Simulation summary

With r2SCAN, we obtain for CdTe (space group F-43m) (under [110] uniaxial compressive stress) (remark: past the first instability in r2SCAN) a transverse strain (perpendicular to the load and to [001], at 24% compressive strain) of 3.7 %.
With r2SCAN, we obtain for TiSi2 (space group P6_222) (C40-type structure, tensile axis [2-1-10], uniaxial stress state) a transverse strain (perpendicular to the load and to [0001], at 15% tensile strain) of -1.0 % and a transverse strain (perpendicular to the load and to [0001], at 17.5% tensile strain) of -1.0 %.
With r2SCAN, we obtain for MoSi2 (space group P6_222) (C40-type structure, tensile axis [0001], uniaxial stress state) (remark: treated as a metal, though r2SCAN gives it a small gap) a transverse strain (along [2-1-10], at 1% tensile strain) of -0.2 %, a transverse strain (along [2-1-10], at 2.5% tensile strain) of -0.6 %, a transverse strain (along [2-1-10], at 5% tensile strain) of -1.1 %, a transverse strain (along [2-1-10], at 7.5% tensile strain) of -1.6 %, a transverse strain (along [2-1-10], at 10% tensile strain) of -2.0 % and a transverse strain (along [2-1-10], at 12.5% tensile strain) of -2.4 %.
With r2SCAN, we obtain for an ordered alloy with B on 1 of 4 Al sites in AlN (space group P6_3mc) (wurtzite structure, neutral Al3BN4 cell of symmetry Cm, B fills whole (0001) planes, in tension along [0001], other stresses relaxed) (remark: the cell distorts with no load, and only one orientation of that was followed; B has broken a bond, so the cell is no longer wurtzite) a transverse strain (perpendicular to the load and to [-12-10], at 1% tensile strain) of -0.2 %, a transverse strain (perpendicular to the load and to [-12-10], at 2.5% tensile strain) of -0.5 %, a transverse strain (perpendicular to the load and to [-12-10], at 5% tensile strain) of -1.1 %, a transverse strain (perpendicular to the load and to [-12-10], at 7.5% tensile strain) of -1.5 %, a transverse strain (perpendicular to the load and to [-12-10], at 10% tensile strain) of -2.0 % and a transverse strain (perpendicular to the load and to [-12-10], at 12.5% tensile strain) of -2.4 %.
With r2SCAN, we obtain for SrF2 (space group Fm-3m) (fluorite structure, uniaxial tension along [111], all other stress components relaxed) a transverse strain (perpendicular to the load and to [1-10], at 1% tensile strain) of -0.3 %, a transverse strain (perpendicular to the load and to [1-10], at 2.5% tensile strain) of -0.7 %, a transverse strain (perpendicular to the load and to [1-10], at 5% tensile strain) of -1.4 %, a transverse strain (perpendicular to the load and to [1-10], at 7.5% tensile strain) of -2.0 %, a transverse strain (perpendicular to the load and to [1-10], at 10% tensile strain) of -2.6 % and a transverse strain (perpendicular to the load and to [1-10], at 12.5% tensile strain) of -3.0 %.
Calculations on ZrN (space group Fm-3m) (in compression along [100], other stresses relaxed) with r2SCAN (remark: past the first instability in r2SCAN) yield a transverse strain (perpendicular to the load and to [010], at 23.5% compressive strain) of 9.8 %, a transverse strain (perpendicular to the load and to [010], at 24% compressive strain) of 10.8 %, a transverse strain (perpendicular to the load and to [010], at 24.7% compressive strain) of 12.0 % and a transverse strain (perpendicular to the load and to [010], at 25% compressive strain) of 13.6 %.
With r2SCAN, we obtain for Ag3Sn (space group Pmmn) (D0ₐ-type (b < c < a), uniaxial tensile stress along [001]) a transverse strain (perpendicular to the load and to [100], at 13.8% tensile strain) of -5.1 % and a transverse strain (perpendicular to the load and to [100], at 15% tensile strain) of -5.5 %.
Calculations on Ti2AlN (space group P6_3/mmc) (Mn+1AXn (MAX) phase, pulled along [2-1-10], remaining stress components fully relaxed) with r2SCAN yield a transverse strain (along [0001], at 1% tensile strain) of -0.3 %, a transverse strain (along [0001], at 2.5% tensile strain) of -0.6 %, a transverse strain (along [0001], at 5% tensile strain) of -1.3 %, a transverse strain (along [0001], at 7.5% tensile strain) of -1.8 %, a transverse strain (along [0001], at 10% tensile strain) of -2.5 % and a transverse strain (along [0001], at 12.5% tensile strain) of -3.1 %.